Task: estimate the r²SCAN+U result for LiCoNbO4 in Imma.
Answer: largest atomic moment 2.59 μB, magnetisation 0.00 T and lead of parallel spins over the best other order -8 meV per magnetic atom

Q: What does DFT (r2SCAN) give for CoRuF6 in R-3?
A: The density is 4.59 g/cm³ and the cohesive energy is 4.13 eV/atom.

Q: What does r²SCAN+rVV10 give for Au2P3 in C2/m?
A: The formation energy is -0.14 eV/atom.
In the lab, it shows a formation enthalpy of -102.5 kJ/mol, or -0.2125 eV/atom (298 K).

Q: What does DFT (r2SCAN) give for Sr2GdOsO6 in C2/m?
A: The largest atomic moment is 6.82 μB, the magnetisation is 0.00 T and the lead of parallel spins over the best other order is -41 meV per magnetic atom.

Task: estimate the PET-OMat, Reuss's bound at 300 K (on a structure that the potential relaxed and DFT didn't) result for LaBC5 in C2221.
Answer: Reuss bulk modulus at 300 K by a learned potential 109 GPa

Task: estimate the r²SCAN linear response result for MgVICl3 in P2/m.
Answer: magnon bandwidth by linear response 109 meV, Curie-Weiss temperature by linear response -382 K and magnon speed by linear response 40.4 km/s

Q: What does r²SCAN+rVV10 give for Cd3Sb2 in P42/nmc?
A: The formation energy is -0.04 eV/atom.
When Cd3Sb2 (phase not stated) is measured, the formation enthalpy is -4 kcal/mol.

Task: estimate the r²SCAN+rVV10 result for Nb2I5Cl in P-1.
Answer: density 5.58 g/cm³, energy above competing phases 16 meV/atom and cohesive energy 3.55 eV/atom